First-principles data

Q: What does DD-PBE0 on HSE06 geometries give for the Ge-H pair (Ge_{Al}–H_{i}) in alpha-Al2O3 (charge -1, spin 1/2, about C3 symmetry, nucleus: Al with 6 O at 1.80 to 1.99 Å, 3.83 Å from the atom with the most spin, mean of 3 alike) (remark: the isotropic part lacks core polarization)?
A: The ²⁷Al isotropic hyperfine coupling constant is 3.54 MHz and the b(²⁷Al) = (A_∥ − A_iso)/2 is 0.55 MHz.

Task: estimate the r2SCAN ΔSCF on r2SCAN+rVV10 geometries result for a surface Al atom (bonded to 6 Al, and to Cl of the adsorbate; 0.4 Å above the adsorbate-free surface's top heavy atom) beside intact adsorbed MoO2Cl2 on bare Al(111) (coverage 0.91 per nm²) (remark: its lab check passed, but had no case like this; partly dissociated, with a bond stretched by over 18%; at best metastable, as a reacted form is lower).
Answer: Al 2p3/2 binding energy (referenced to the Fermi level, calibrated to one measured line) 73.13 eV, Al 2p3/2 chemical shift referenced to the substrate's own Al 2p3/2 line 0.48 eV, initial-state component of the Al 2p3/2 binding energy shift with respect to the substrate line 0.54 eV and Al 2p3/2 final-state shift vs. the substrate line -0.06 eV

Q: What does LAK on r2SCAN geometries give for an O atom (bonded to 1 In and 3 Zn; 3.54 Å from the defect) at interstitial H (charge +1; as a hydroxyl; nearest metals In at 2.6 Å, In at 2.7 Å, Zn at 2.8 Å, Zn at 3.0 Å and In at 3.1 Å) in a-InGaZnO4 (low density, 5.53 g/cc) (remark: such values missed their lab check; a learned potential made the glass)?
A: The NQCC C_Q for ¹⁷O is -1.55 MHz.

Q: What does DFT-PBEsol give for Cl in an interstitial position in Al1 Rh1 in Pm-3m (remark: not checked against measurements; may not be converged with the cell's size)?
A: The ΔE_f relative to the most stable Cl site (Rh-rich limit set by E_f = 0 for a native defect) is 4.36 eV, the ΔE_f relative to the most stable Cl site (Al-rich limit set by E_f = 0 for a native defect) is 4.22 eV and the ΔE_f relative to the most stable Cl site (midpoint chemical potentials) is 3.44 eV.

Task: estimate the ωB97M-V//r2SCAN+rVV10 result for the reaction Ge-H* + ZnEt2 → Ge-ZnEt* + C2H6 (ligand exchange on a hydrogen-ended surface) on H-terminated Ge(100)-(2×1) with one H per dimer atom (cell cross-section 1.28 nm² parallel to the surface) (remark: not checked against measurements).
Answer: adsorption energy prior to reaction, negative for binding -0.61 eV, E(separated products) − E(separated reactants) -1.26 eV, ΔE_rxn from the separated reactants to the adsorbed products, prior to desorption -1.53 eV and energy of desorption of the gaseous product 0.27 eV

Task: estimate the transition-state theory on rev-vdW-DF2//r2SCAN+rVV10 (no better than guessing on published processes) result for the initial uptake of trichloro(cyclopentadienyl)hafnium after the inhibitor bis(dimethylamino)dimethylsilane (100 Pa; a full layer wherever it stays) on bare Cu(111) versus amorphous SiO2 with 4.1 OH per nm² (precursor at 10 Pa) (remark: this method missed its lab check on sticking probabilities; first steps on ideal surfaces, not a film's selectivity; one patch of a glass that a learned potential made; the limits are for a further step that takes 1 s or no time; the slab has a lower form; this approach missed its lab check on selectivity; uptake on SiO2 may be too high).
Answer: lower limit of log10 of the uptake-rate ratio Cu(111)/SiO2 at 150 °C 2.6, lower limit of log10 of the uptake-rate ratio Cu(111)/SiO2 at 250 °C 0.0, upper bound on log10 of the uptake-rate ratio, Cu(111) to SiO2, at 150 °C 12.2 and upper bound on log10 of the uptake-rate ratio, Cu(111) to SiO2, at 250 °C 10.6

Q: What does transition-state theory on HSE06-D3(BJ)//r2SCAN+rVV10 give for the reaction O-H* + MoOF4 → O-MoF4(OH)* on amorphous SiO2 with 4.1 OH per 100 Å² of surface (cell footprint 1.45 nm², gas pressure set to 10 Pa) (remark: r2SCAN+rVV10 missed its lab check on sticking probabilities; one patch of a glass that a learned potential made; the product can fall back, so it assumes a further step that takes 1 s; the slab has a lower form; with estimated vibrations)?
A: The log10(r_net / s⁻¹) per site at 150 °C, competing reactions neglected is -11.3, the log10(r_net / s⁻¹) per site at 250 °C, competing reactions neglected is -11.8, the log10(r_net / s⁻¹) per site at 350 °C, competing reactions neglected is -12.2 and the log10(r_net / s⁻¹) per site at 450 °C, competing reactions neglected is -12.4.

Task: estimate the transition-state theory on r2SCAN+rVV10 result for the reaction [CH3O3S]* + Hf(NMe2)4 → NMe2* + [CH3O3S]Hf(NMe2)3 (Hf(NMe2)4 = tetrakis(dimethylamido)hafnium) at a full inhibitor layer of methanesulfonic acid (bound by MeSO3H + NH2* → CH3SO3* + NH3; 3.4 per nm²), less one molecule per cell, on non-crystalline Si3N4 with 4.3 surface NH2 and 4.3 surface NH per square nanometer (cell footprint 1.16 nm², gas pressure set to 10 Pa) (remark: not checked against measurements; an unconfirmed saddle; its edge-sharing tetrahedra may be unusually reactive; one patch of a glass that a learned potential made; the separated products may be too high; the slab has a lower form; with estimated vibrations).
Answer: log10(r_net / s⁻¹) per site at 150 °C, competing reactions neglected -17.1, log10(r_net / s⁻¹) per site at 250 °C, competing reactions neglected -15.3 and log10(r_net / s⁻¹) per site at 350 °C, competing reactions neglected -14.1